Calculated properties

Fr2NaFeCl6 (Fm-3m), (110) surface plane, 14.6 Å thick layer / optPBE-vdW / EA 5.9 eV
Zr5Te4 (I4/m), substitutional nitrogen on the tellurium site, 1/12 substitution / HSE06 / substitution energy 0.8 eV
Mn4ZnGaC2 (P-6m2) / PBEsol / E_form -0.2 eV atom⁻¹
In6GaAs2Sb5 (Cm), neutral missing arsenic atom (next to 3 Ga and 1 In), periodic cell with 42 atoms / LDA / calculated E_LUMO − E_HOMO 0.000 eV
Ti5VGa6 (Immm), (001) surface plane, 17.5 Å thick layer / PBEsol / electron work function 4.1 eV
La4AgAl (P4/mmm), neutral missing lanthanum atom (next to 1 Ag, 4 Al and 9 La), relative to the pure elements, supercell of 24 atoms / PBEsol / ΔE_f 0.8 eV
wurtzite-stannite Ag2HgSnSe4, substitutional silicon on the tin site, 1/4 substitution / PBEsol / substitution energy -0.2 eV
tetragonal WO3 (P4/ncc), Fe substituting for W, 1 in 8 / r2SCAN / unit-cell parameter a 5.188 Å / lattice parameter c 7.892 Å / doped-site bond distance d_avg, averaged over the 5 nearest neighbours 1.809 Å / ΔV_atom/V_atom -1.929 %